Computed values

- wz-AlN with a cation-site Ga concentration of 8.33%, cell and ions relaxed to zero stress, single Al44Ga4N48 SQS cell: r²SCAN (remark: the same calculation in r2SCAN+rVV10 missed its lab check) high-frequency dielectric constant perpendicular to the c axis 4.26, ε∞ parallel to c 4.45
- the gas-phase reaction HfCl4 + Si(OCH3)(OSiH3)3 → Hf(CH3O)Cl3 + SiCl(OSiH3)3, second reactant: a molecular model of a methoxy group; surface modeled: silica: transition-state theory with Eckart tunneling on ωB97M-V//ωB97X-D3(BJ) (remark: not checked against measurements; another of the model's groups binds in the highest saddle, which may lie too low; overstated, as the saddle lies below the reactants) common logarithm of the limiting high-pressure reaction probability per collision at 100 °C -8.1, common logarithm of the limiting high-pressure reaction probability per collision at 200 °C -8.0, common logarithm of the limiting high-pressure reaction probability per collision at 300 °C -7.9, common logarithm of the limiting high-pressure reaction probability per collision at 400 °C -7.8
- interstitial fluorine in amorphous In2O3, site occupied as fluoride at defect charge -1, F shared by two In cations 2.22 and 2.24 Å away, electron chemical potential at the CBM, ½F2 reference state: HSE06 (remark: a learned potential made the glass; not checked against measurements; one site in one model) energy required to form the defect in charge state -1 -2.53 eV
- amorphous InGaZnO4 of low density (5.24 g/cm³), O atom (bonded to 2 Ga and 1 Zn; 3.88 Å from the defect) at interstitial H (charge +1; as a hydroxyl; nearest metals Zn at 2.6 Å, In at 2.6 Å, In at 2.7 Å, Zn at 2.9 Å and Zn at 3.1 Å): r²SCAN (remark: not checked against measurements; a learned potential made the glass; without the cell's charged background, about 0.2 eV higher per unit of positive charge; with the core hole its sign may differ) O 1s binding energy shift in the initial-state approximation, relative to the O mean in the pristine film 0.07 eV, change in the atom's initial-state O 1s binding energy on introducing the defect 0.01 eV
- decomposition of adsorbed CNH to adsorbed NH and adsorbed atomic carbon on N/Ti-terminated TiN(100): rev-vdW-DF2 (remark: this method missed its lab check) energy barrier for the surface reaction from the adsorbed initial state 1.56 eV
- amorphous In-Ga-Zn oxide (In:Ga:Zn = 3:2:1), O atom (of a hydroxyl; neighbours Zn at 2.05 Å (which has 5 O), In at 2.16 Å (6 O), In at 2.63 Å (6 O); H at 0.975 Å; 0.97 Å from the defect) at interstitial H (charge +1; as a hydroxyl; nearest metals Zn at 2.4 Å, Ga at 2.5 Å, In at 2.6 Å, In at 2.9 Å and Ga at 3.0 Å): LAK on r2SCAN geometries (remark: such values missed their lab check; a learned potential made the glass) ¹⁷O quadrupolar coupling constant C_Q -5.96 MHz, η (EFG) 0.67
- gas-phase reaction WCl5 + Si(OH)(OSiH3)3 → W(OH)Cl4 + SiCl(OSiH3)3, second reactant: a molecular model of a lone silanol; surface modeled: silica: PW6B95-D3(BJ)//ωB97X-D3(BJ) (remark: not checked against measurements; strong spin-orbit coupling is left out) molar reaction enthalpy ΔrH at T = 298 K 3.4 kJ mol⁻¹
- alpha-quartz silica, Be interstitial, at the energy minimum of the migration path: HSE06 (remark: not checked against measurements) lowest principal value of the force dipole tensor at defect charge q = +2, Fermi level at the top of the valence band (positive when it dilates the crystal) -1.6 eV, intermediate principal value of the elastic dipole tensor (positive = expansive) for charge state +2, Fermi level at the VBM -0.5 eV, P1 in the +2 charge state for EF = Ev (elastic dipole principal values ordered P1 ≥ P2 ≥ P3, positive for dilatation of the crystal) -0.1 eV
- bare Ru(0001), reaction AlEt3 → AlEt2* + Et* (AlEt3 = triethylaluminium) at a full inhibitor layer of (dimethylamino)trimethylsilane (bound by SiMe3(NMe2) → SiC5H14N* + ½ H2; 1.9 per nm²), 1.57 nm² cell, gas at 10 Pa: transition-state theory on optB88-vdW//r2SCAN+rVV10 (remark: not checked against measurements; from a constrained structure, not a true saddle; the inhibitors move aside, over an unknown barrier; the product can fall back, so it assumes a further step that takes 1 s; the top may be a constrained point on the way into the layer; with estimated vibrations) log10 of the net rate per site in s⁻¹ at 150 °C, ignoring competing reactions -1.2, log10 of the net rate per site in s⁻¹ at 250 °C, ignoring competing reactions -3.8, log10 of the net rate per site in s⁻¹ at 350 °C, ignoring competing reactions -5.7
- gas-phase reaction Ni(Me-amd)2 + H2O → Ni(OH)(Me-amd) + HMe-amd, Me-amd: N,N'-dimethylacetamidinato: ωB97M(2)//PBE0-D3(BJ) (remark: not checked against measurements; far from the other functionals) ΔH(298 K) of reaction 123.0 kJ mol⁻¹
- monoclinic hafnium oxide [P21/c, No. 14], Sn substitutional on Hf paired with a Si substitutional on Hf, charge -2, atom: Si with 4 O at 1.63 to 1.71 Å, part of the defect: HSE06 ΔSCF on r2SCAN geometries (remark: such values missed their lab check; the frozen core may make Si's shifts 10 to 20% too large) ΔEB(Si 2p) relative to Si_Hf (q = 0) -0.68 eV
- gas-phase reaction BHI2 → BHI + I: PBE0-D3(BJ) d_reactant(B-I), leaving ligand 2.101 Å, total Wiberg-Mayer bond index to the leaving ligand 1.34, relaxed bond force constant k_relaxed for the bond that dissociates 238 N/m, Σq_Bader over the atoms of the leaving ligand, reactant state -0.27 e, vertical bond dissociation energy, electronic energy only 378 kJ mol⁻¹
- carbon [Fd-3m, No. 227], recoil event initiated on the carbon sublattice, PKA coordinated by 4 C, 184-atom supercell, 0 K, recoil direction [0.69 1 -0.38], 54° from the direction to a bonded neighbor, impact parameter 0.8 Å with the C atom 4.3 Å ahead, single trajectory, PKA energy 46.9 eV: PBEsol on r2SCAN geometries (remark: not checked against measurements; run without spin, though a magnetic state lies lower) excess energy of the relaxed damaged cell over the undamaged cell 18.15 eV
- trimethyl(pyrrolidino)silane adsorbed on hydroxylated monoclinic ZrO2(-111), with 4.5 bridging OH per nm², molecular adsorption, coverage 0.75 nm⁻²: r2SCAN+rVV10 total Bader charge summed over the adsorbate atoms, net of nuclear charge 0.04 e, change in vacuum level on adsorption -0.55 eV
- CH3CC on W(110): RPBE//rev-vdW-DF2 (remark: the same calculation in rev-vdW-DF2 missed its lab check) formation energy ΔEf with respect to gaseous CH4 and H2 2.05 eV
- molybdenum tetraphosphide [C2/c, No. 15]: optB88-vdW//rev-vdW-DF2 (remark: not checked against measurements) heat of formation at 298 K from solid molybdenum and black phosphorus, with harmonic phonons -0.341 eV/atom